| Formula | Space group | Functional | Result |
|---|---|---|---|
| C7H2N4O4 | P21/c | r2SCAN+rVV10 shifted to the HSE06 gap | refractive index (589 nm, 57° from c) 1.50; principal refractive index at 589 nm (33° from a) 2.65; refractive index along the b axis at 589 nm 2.84 |
| Ce4HfO10 | R-3m, #166 | r2SCAN shifted to the HSE06 gap | ordinary-ray index of refraction at a wavelength of 589 nm 2.48; refractive index for 589 nm light polarised parallel to the c-axis 2.51 |